Simulation summary

We ran PBEsol on HSE06 bands + SOC on p-type carriers in ScRhF6 (space group R-3, no. 148) (remark: At their thermal speed the carriers would travel less than 0.5 nm between collisions, so transport in bands, which the calculation assumes, doesn't hold) and found that its μ_drift (300 K) is 0.22 cm²/Vs, its weighted mobility μw at 300 K is 14 cm²/Vs, its diffusivity D (T = 300 K) is 0.0057 cm²/s, its momentum relaxation time at 300 K is 2.7 fs, its relative contribution of the acoustic branches to electrical resistivity (nearest 5%) is 5 and its 300 K effective mass for conductivity calculations is 21 m₀.
When electrons in orthorhombic MgSiN2 (space group Pna21) is calculated with PBEsol on HSE06 bands, the drift mobility along the a axis at 300 K is 360 cm²/Vs, the drift mobility μb along b at T = 300 K is 360 cm²/Vs and the c-axis drift mobility (300 K) is 230 cm²/Vs.
We ran PBEsol on HSE06 bands + SOC on CB electrons in HfSe3 (hafnium triselenide) (space group P2_1/m, no. 11) and found that its μ_drift (300 K) is 37 cm²/Vs, its weighted mobility μw at 300 K is 64 cm²/Vs, its diffusivity D (T = 300 K) is 0.96 cm²/s, its momentum relaxation time at 300 K is 8.1 fs, its relative contribution of the acoustic branches to electrical resistivity (nearest 5%) is 15 and its 300 K effective mass for conductivity calculations is 0.39 m₀.
We ran PBEsol on HSE06 bands on p-type carriers in rutile tin dioxide (space group P4_2/mnm, no. 136) and found that its μ_drift (300 K) is 20 cm²/Vs, its weighted mobility μw at 300 K is 36 cm²/Vs, its diffusivity D (T = 300 K) is 0.52 cm²/s, its momentum relaxation time at 300 K is 18 fs, its relative contribution of the acoustic branches to electrical resistivity (nearest 5%) is 5 and its 300 K effective mass for conductivity calculations is 1.6 m₀.
When CB electrons in CuAu-ordered Ga2AsP (space group P-4m2, no. 115) is calculated with PBEsol on HSE06 bands, the μ_drift (300 K) is 490 cm²/Vs, the weighted mobility μw at 300 K is 110 cm²/Vs, the diffusivity D (T = 300 K) is 13 cm²/s, the momentum relaxation time at 300 K is 100 fs, the relative contribution of the acoustic branches to electrical resistivity (nearest 5%) is 20 and the 300 K effective mass for conductivity calculations is 0.36 m₀.
When p-type carriers in tetragonal silver gallium sulfide is calculated with PBEsol on HSE06 bands + SOC (remark: The power factor isn't converged with the carriers' mesh of wavevectors), the drift mobility along the a axis at 300 K is 29 cm²/Vs and the c-axis drift mobility (300 K) is 53 cm²/Vs.
We ran PBEsol on HSE06 bands + SOC on p-type carriers in chalcopyrite-type zinc silicon phosphide (remark: The power factor isn't converged with the carriers' mesh of wavevectors) and found that its drift mobility along the a axis at 300 K is 360 cm²/Vs and its c-axis drift mobility (300 K) is 480 cm²/Vs.
When CB electrons in beta-beryllium oxide is calculated with PBEsol on HSE06 bands, the μ_drift (300 K) is 440 cm²/Vs, the weighted mobility μw at 300 K is 200 cm²/Vs, the diffusivity D (T = 300 K) is 11 cm²/s, the momentum relaxation time at 300 K is 150 fs, the relative contribution of the acoustic branches to electrical resistivity (nearest 5%) is 30 and the 300 K effective mass for conductivity calculations is 0.59 m₀.